crystal, symmetry, system, functional, remark, surface energy [J/m2]
In6P5As, C2, "(100) surface, 6.3 Å film", r2SCAN+D3(BJ)-ATM, -, 0.86
SrNiAl2, Cmcm, "(110) surface, 7.7 Å film", r2SCAN+rVV10, -, 1.25
In1 Ni1 O3 (001), No. 62, 5.1 Å film, r²SCAN, -, 1.37
Au8 Sn1 Zn2 (110), No. 12, 7.7 Å film, optB88-vdW, doubtful: it includes the strain energy of another functional's geometry, 0.81
Ge3 Ni2 O8 (100), No. 12, 9.4 Å film, r²SCAN, -, 0.63
Ni3 Ru4 (001), No. 12, 15.2 Å film, HSE, doubtful: it includes the strain energy of another functional's geometry, 2.64
Cd2 Pb1 Se4 Zn1 (010), No. 8, 4.2 Å film, r2SCAN+SOC, doubtful: it includes the strain energy of another functional's geometry, 0.20
Cd1 Pb1 Sn1 Te3 (010), No. 44, 6.3 Å film, r²SCAN, -, 0.13